Computed values

formula & space group & functional & remark & result \\
\hline
GaSb doped to 10^19.95 cm⁻³ with zinc, grown at 700 °C in 10^−3 bar of hydrogen with the anion chemical potential a fraction 1 of the way from the anion-poor to the anion-rich limit, and subsequently annealed at 500 °C & - & VASP (PBEsol with hybrid band edges) & in holes, at the solubility limit & base-10 logarithm of the doping limit per cm³ 20.49 \\
MnAl (manganese aluminum) & P4/nmm & DFT-PBE & - & volume 12.6 Å³ per atom \\